Simulation summary

Bi<sub>2</sub>GeTe<sub>4</sub> (No. 166)
functional: DFT-HSE06
theoretical smallest direct gap: 1.03 eV
measured: band gap 0.19 eV (trigonal)

Ag<sub>2</sub>SnTe<sub>3</sub> (No. 44)
functional: DFT-HSE06
theoretical smallest direct gap: 0.07 eV
density: 5.87 g/cm³
energy above the lowest-energy combination of other phases: -18 meV/atom

RbCdP<sub>7</sub> (No. 150)
functional: DFT-HSE06
theoretical smallest direct gap: 2.82 eV

NaCuZnTe2 (P3m1)
functional: DFT-PBE
theoretical smallest direct gap: 0.09 eV

MgTiMo2O6 (Imm2)
functional: DFT-HSE06
theoretical smallest direct gap: 1.75 eV
density: 5.28 g/cm³

V(OH)<sub>3</sub> (No. 9)
functional: r2SCAN+U+rVV10
theoretical smallest direct gap: 1.36 eV

tetragonal PbTiO<sub>3</sub>
functional: DFT-HSE06
theoretical smallest direct gap: 3.57 eV

SrCrO<sub>2</sub> (No. 38)
functional: r2SCAN+U
theoretical smallest direct gap: 1.19 eV

RbMgSb (No. 129)
functional: DFT-PBE
theoretical smallest direct gap: 1.14 eV

Tl<sub>2</sub>VBr<sub>4</sub>F<sub>2</sub> (No. 139)
functional: r2SCAN+rVV10
theoretical smallest direct gap: 0.91 eV

WO<sub>2</sub>F<sub>2</sub> (No. 26)
functional: HSE06+D3
theoretical smallest direct gap: 4.94 eV
density: 4.47 g/cm³
energy above the lowest-energy combination of other phases: 54 meV/atom

Ca<sub>2</sub>PH (No. 166)
functional: r2SCAN+rVV10
theoretical smallest direct gap: 1.74 eV

Ac<sub>3</sub>NS<sub>3</sub> (No. 161)
functional: DFT-HSE06
theoretical smallest direct gap: 3.32 eV

Li<sub>3</sub>(CN<sub>2</sub>)(N<sub>3</sub>) (No. 2)
functional: DFT-HSE06
theoretical smallest direct gap: 5.43 eV

BaP2N4 (Ama2)
functional: DFT-HSE06
theoretical smallest direct gap: 4.93 eV

CaPbS<sub>2</sub> (No. 129)
functional: DFT-r2SCAN
theoretical smallest direct gap: 1.53 eV